{"formula": "In1 Rh2 Zr1", "sg": "No. 225", "xc": "r2SCAN", "formation energy from the elements [eV atom⁻¹]": -0.8}
{"formula": "TiCu4ZnGa2", "sg": "P4/mmm", "xc": "r2SCAN", "formation energy from the elements [eV atom⁻¹]": -0.2}
{"formula": "Cu2NiV3(PO4)6", "sg": "P1", "xc": "r2SCAN+U", "formation energy from the elements [eV atom⁻¹]": -2.2}
{"formula": "Hf1 Mg14 Sn1", "sg": "No. 38", "xc": "r2SCAN", "formation energy from the elements [eV atom⁻¹]": 0.0}
{"formula": "Pt1 Si64", "sg": "No. 166", "xc": "r2SCAN", "formation energy from the elements [eV atom⁻¹]": 0.0}
{"formula": "Fe14ZnSi", "sg": "P4/mmm", "xc": "r2SCAN", "formation energy from the elements [eV atom⁻¹]": -0.1}
{"formula": "Co2 Mg1 Zr3", "sg": "No. 123", "xc": "r2SCAN", "formation energy from the elements [eV atom⁻¹]": -0.2}
{"formula": "K3Mn2S4", "sg": "C2/c", "xc": "r2SCAN+rVV10", "formation energy from the elements [eV atom⁻¹]": -1.3}
{"formula": "Pd1 Pt1 Zn6", "sg": "No. 69", "xc": "r2SCAN", "formation energy from the elements [eV atom⁻¹]": -0.3}
{"formula": "Gd3Pt", "sg": "Pnma", "xc": "r2SCAN", "formation energy from the elements [eV atom⁻¹]": -0.7}
{"formula": "C₁₉H₁₃ClF₂N₂O₂", "sg": "No. 2", "xc": "r2SCAN+rVV10", "formation energy from the elements [eV atom⁻¹]": -0.2}
{"formula": "Bi2 Ga2 La5", "sg": "No. 64", "xc": "r2SCAN+rVV10", "formation energy from the elements [eV atom⁻¹]": -0.9}